- amorphous-phase InGaZnO4, O atom (bonded to 1 In and 3 Zn at 1.94 to 2.20 Å), quenched sample no. 5, free of defects: DFT (r2SCAN) (remark: such values missed their lab check; a learned potential made the glass) electric quadrupole coupling constant C_Q of the O-17 nucleus 3.47 MHz, quadrupolar asymmetry 0.80